Calculated properties

TaWMoCo$_{9}$ intermetallic [R3m], Nb-for-Ta substitution (Nb$_{\mathrm{Ta}}$), 1 in every 4 substituted by r²SCAN => average DOS within approximately ±0.4 eV of the Fermi level 0.831 states/eV per atom
lanthanum tin antimonide LaSn$_{2}$Sb [P4/mmm], Cd-for-Sb substitution (Cd$_{\mathrm{Sb}}$), 1 in every 8 substituted by r2SCAN+D3(BJ) => average DOS within approximately ±0.4 eV of the Fermi level 0.556 states/eV per atom
Sc$_{10}$Sb$_{3}$As$_{3}$ [P$\bar{6}$2m], P-for-As substitution (P$_{\mathrm{As}}$), 1 in every 6 substituted by GGA-PBEsol => average DOS within approximately ±0.4 eV of the Fermi level 0.785 states/eV per atom
CeRu2P2 [I4/mmm] by r2SCAN+D3(BJ)-ATM => average DOS within approximately ±0.4 eV of the Fermi level 1.010 states/eV per atom
PdCu$_{2}$Au$_{2}$ intermetallic [C2/m] by r²SCAN => average DOS within approximately ±0.4 eV of the Fermi level 0.310 states/eV per atom
titanium platinum sulfide TiPtS$_{4}$ [P$\bar{3}$m1], Cl-for-S substitution (Cl$_{\mathrm{S}}$) (next to 3 Ti), 1 in every 16 substituted by vdW-DF2 => average DOS within approximately ±0.4 eV of the Fermi level 0.346 states/eV per atom
titanium copper antimonide Ti$_{10}$CuSb$_{5}$ [C2], neutral Ti vacancy (V$_{\mathrm{Ti}}$) (6-fold site), 32 atoms per supercell by HSE => average DOS within approximately ±0.4 eV of the Fermi level 0.569 states/eV per atom
Y$_{8}$Ge$_{5}$Te [I$\bar{4}$], Sb-for-Ge substitution (Sb$_{\mathrm{Ge}}$) (site 1 of 2), 1 in every 10 substituted by HSE12s => average DOS within approximately ±0.4 eV of the Fermi level 0.673 states/eV per atom
CoAg intermetallic [P$\bar{3}$m1], Ni-for-Co substitution (Ni$_{\mathrm{Co}}$) (3-fold site), Ni doping level: 25% by HSE (remark: doubtful: the run may have ended in a false, metastable or unconverged electronic or spin state) => average DOS within approximately ±0.4 eV of the Fermi level 0.366 states/eV per atom, spin polarization ratio near the Fermi energy -37.39 %, total spin moment m$_{s}$ of the cell 7.081 Bohr magnetons, largest local spin magnetic moment μ$_{spin}$ 2.189 Bohr magnetons
Ba$_{2}$LaCo$_{2}$TaO$_{8}$ [P4/mmm], neutral Ba vacancy (V$_{\mathrm{Ba}}$), 28 atoms per supercell by GGA-PBEsol => average DOS within approximately ±0.4 eV of the Fermi level 0.499 states/eV per atom, spin polarization ratio near the Fermi energy -72.39 %, total spin moment m$_{s}$ of the cell 10.98 Bohr magnetons, largest local spin magnetic moment μ$_{spin}$ 2.196 Bohr magnetons
Nb6WRh [Pm-3], neutral W vacancy, 32-atom cell by WC => average DOS within approximately ±0.4 eV of the Fermi level 1.089 states/eV per atom
HfTiNi$_{2}$Cu$_{2}$Ga$_{2}$ [P$\bar{4}$m2] by r2SCAN+SOC => average DOS within approximately ±0.4 eV of the Fermi level 0.421 states/eV per atom